{"compound": "bare TiN(100) surface", "system": "surface Ti atom (bonded to 5 N, and to Pt of the adsorbate; 0.2 Å above the adsorbate-free surface's top heavy atom) beside intact adsorbed Pt(MeCp)Me3, adsorbed at an areal density of 0.86/nm²", "method": "RPBE ΔSCF on r²SCAN+rVV10 geometries", "remark": "its lab check passed, but had no case like this; partly dissociated, with a bond stretched by over 18%", "Ti 2p3/2 core-level shift with respect to the substrate line [eV]": 0.61}
{"compound": "bare (001) surface of C54-TiSi2", "system": "surface Ti atom (bonded to 8 Si, and to F of the adsorbate; 0.1 Å above the adsorbate-free surface's top heavy atom) beside adsorbed atomic F, adsorbed at an areal density of 0.64/nm²", "method": "PBEsol ΔSCF on r²SCAN+rVV10 geometries", "remark": "its lab check passed, but had no case like this; the thin slab distorts; the surface is metastable, as it has a lower form", "Ti 2p3/2 core-level shift with respect to the substrate line [eV]": 1.08}